## pristine Ni(111), surface Ni atom (bonded to 2 H and 9 Ni; 0.1 Å above the adsorbate-free surface's top heavy atom) beside the adsorbed product of the step H2 → H* + H* (H2 dissociates at a bond to H), at a coverage of 1.20/nm²
PBEsol ΔSCF on r²SCAN+rVV10 geometries results
remark: its calibration, in a metal, may not carry over; the product may have lower forms; about the mean of a spin-split line
core-level Ni 2p3/2 binding energy (from the Fermi level, calibrated to one measured line): 852.06 eV

## bare (010) surface of NiSi (space group Pnma, b < a and b < c), surface Ni atom (bonded to 4 Si, and to Cl of the adsorbate; 0.2 Å above the adsorbate-free surface's top heavy atom) beside intact adsorbed InCl3, at a coverage of 0.89/nm²
RPBE ΔSCF on r²SCAN+rVV10 geometries results
remark: its lab check passed, but had no case like this; the thin slab distorts; the surface is metastable, as it has a lower form; partly dissociated, with a bond stretched by over 18%; its calibration, in a metal, may not carry over; at best metastable, as a reacted form is lower
core-level Ni 2p3/2 binding energy (from the Fermi level, calibrated to one measured line): 852.87 eV

## pristine Pt(111), Ni atom (in C3NiO3; bonded to 3 C, and to 3 Pt of the surface) of the adsorbed product of the step Ni(CO)4 → Ni(CO)3* + CO*, at a coverage of 0.94/nm²
r²SCAN ΔSCF on r²SCAN+rVV10 geometries results
remark: its lab check passed, but had no case like this; the program warned about the relaxation's electronic state; its calibration, in a metal, may not carry over; the product may have lower forms; less sure for a transition metal in a compound
core-level Ni 2p3/2 binding energy (from the Fermi level, calibrated to one measured line): 853.26 eV